First-principles data

crystal, case, theory, remark, result
the reaction NHNH* → 2 NH* on Ru(10-15), -, harmonic transition-state theory on r2SCAN+rVV10//rev-vdW-DF2, the same calculation in rev-vdW-DF2 missed its lab check on barriers, "log10 of the forward rate constant in s⁻¹ (200 °C) 6.3; log10 of the forward rate constant in s⁻¹ (300 °C) 7.6; log10 of the forward rate constant in s⁻¹ (400 °C) 8.5; log10 of the backward rate constant in s⁻¹ (300 °C, per site at unit coverages) -6.6; log10 of the reaction probability per collision from the gas (300 °C) 0.0"
wurtzite GaN alloyed with Yb at 16.7% of the cation sites, "stress-free, Ga₄₀Yb₈N₄₈ SQS supercell, one configuration", HSE06, the same calculation in r2SCAN+rVV10 missed its lab check, optical permittivity perpendicular to c 5.30; optical permittivity along c 5.43
PtS₂ monolayer on a polar CuInP₂S₆ monolayer, "cells: √3×√3 on 1×1, rotation: 30°, strained to fit: polar layer, its dipole: away from PtS₂, its contact side: without Cu", HSE06 on r2SCAN+rVV10 geometries, not checked against measurements, valence band offset (PtS2's edge minus the polar layer's) 0.239 eV; valence band edge of PtS2 relative to the vacuum below the polar layer -6.317 eV; conduction band offset (PtS2's edge minus the polar layer's) 0.004 eV; conduction band edge of PtS2 relative to the vacuum below the polar layer -3.732 eV
wurtzite GaN alloyed with Y at 33.3% of the cation sites, "(0001) film, biaxial strain ε = -1%, one quasi-random cation arrangement in a Ga₃₂Y₁₆N₄₈ cell", LDA, not checked against measurements, static permittivity perpendicular to c (at fixed strain) 11.75; static permittivity along c (at fixed strain) 14.54
the reaction TiCpCl3(g) + Si2Cl6(g) + 7 H2(g) → TiSi2(s) + 5/2 C2H4(g) + 9 HCl(g), -, ωB97M(2) with measured sublimation enthalpies and rev-vdW-DF2's formation energy of the solid, the same calculation in ωB97M-V missed its lab check, reaction enthalpy at 298 K 6.96 eV
"initially bare diamond(100), with symmetric dimers (2×1), after adsorbing 15.8 F per nm²", "reaction F(g) → F(surface), 1.01 nm² cell", r2SCAN+rVV10, this method missed its lab check on metals; r2SCAN+rVV10's magnetism here may be an artefact, mean reaction energy (from zero up to this coverage) -4.68 eV
"In-Ga-Zn oxide (amorphous, 3:1:2 metal atomic ratio)", "O atom (bonded to 3 In and 1 Zn; 3.77 Å from the defect) at interstitial H (charge -1; as H on metal; nearest metals Zn at 1.8 Å, In at 1.9 Å, Zn at 2.5 Å, In at 2.7 Å and Ga at 3.3 Å)", HSE06 on r2SCAN geometries, such values missed their lab check; a learned potential made the glass; usually not the lowest form at this charge; includes a lasting rearrangement of the glass, quadrupole coupling C_Q of ¹⁷O 2.53 MHz
borophosphosilicate glass with three B and two P to 14 Si (modelled as Si28B6P4O75), "one Kr atom, at one cell's bottleneck, in a ring of 7 Si, 1 B and 8 O atoms, centred 1.66 Å from the nearest atom of the undisturbed glass, closest contact Kr to B 2.58 Å", r2SCAN+rVV10, the glass is a bond-switching model, length of the hop over the barrier 4.5 Å; largest net move of an atom of the glass in the hop over the barrier 1.5 Å; barrier of that single hop from its shallower side (at coarser settings) 0.30 eV; barrier of that single hop from its deeper side (at coarser settings) 1.89 eV
wurtzite Zn0.67Mg0.33O with Be on 16.7% of the cation sites, "stress-free, one quasi-random Zn24Mg16Be8O48 cell", PBEsol, not checked against measurements, static permittivity perpendicular to c (at fixed strain) 8.05; static permittivity along c (at fixed strain) 9.14
gaseous NBr⁻, "quartet, in loosely held pieces, anion of: nitrogen monobromide", B2GP-PLYP-D3(BJ)//ωB97X-D3(BJ), -, electronic energy of the doublet relative to the quartet 0.41 eV
LaCl3(10-10), "reaction La* + 3 Cl* + 2 Hacac(g) → La vacancy + LaCl(acac)2(g) + 2 HCl(g) at a top La atom (originally bonded to 8 Cl), 1.96 nm² cell", r2SCAN+rVV10, this method missed its lab check on which materials etch, overall reaction energy per atom removed 4.09 eV
the gas-phase dissociative electron attachment e⁻ + IrClBr → IrBr⁻ + Cl, -, r2SCAN-D4//ωB97X-D3(BJ), not checked against measurements; a ground state's spin is unsure, thermochemical threshold energy at 0 K 2.14 eV